clean (001) facet of m-HfO₂, etch step *HfF2 + HF(g) → *HfF2-F + H (on 1 O), where F is shared with Hf (HF splitting its H-F bond; once the site has reacted with 2 HF), 1.06 nm² slab cell by r2SCAN+rVV10 (remark: not checked against measurements; other bonds change too; the surface is metastable, as it has a lower form) => energy of the same dissociation (from the separated reactants to its lowest product found, which may be bonded otherwise than in the equation) -1.70 eV
clean Re(0001) surface, etch step CCl4(g) → CCl3 (on 2 Re) + Cl (on 3 Re), where the CCl3 is held only through its Cl, with no bond from its C to the surface (CCl4 breaking its C-Cl bond), 1.05 nm² slab cell by r2SCAN+rVV10 (remark: not checked against measurements) => energy of the same dissociation (from the separated reactants to its lowest product found, which may be bonded otherwise than in the equation) -3.91 eV